DFT results

crystal & symmetry & method & result \\
\hline
AlNbO$_{4}$ (aluminum niobium oxide) & #13 & HSE06+BSE & E$_{b}$^exc of the direct-exciton ground state 0.869 eV; lowest bright exciton energy 4.074 eV; refractive index n at 589 nm with electron-hole interaction 2.240 \\
VPO$_{5}$ & #129 & HSE06+BSE & E$_{b}$^exc of the direct-exciton ground state 1.142 eV; lowest bright exciton energy 2.384 eV; strong-absorption onset (α = 10 μm⁻¹) 2.506 eV \\